formula & space group & case & functional & remark & γ$_{surf}$ [J/m²] \\
\hline
NbN (niobium nitride) & I4$_{1}$md & (110) slab, 4.1 Å thick film & GGA-PBE & - & 2.6 \\
CdPbSeTe(11$\bar{2}$0) slab & P3m1 & 11.6 Å thick film & LAK & doubtful: it includes the strain energy of another functional's geometry & 0.2 \\
Re2Cr & P-3m1 & (0001) surface, 19.7 Å film & PW91 & doubtful: it includes the strain energy of another functional's geometry & 2.2 \\
wurtzite boron phosphide(10$\bar{1}$0) slab & - & 13.8 Å thick film & WC & doubtful: it includes the strain energy of another functional's geometry & 1.7 \\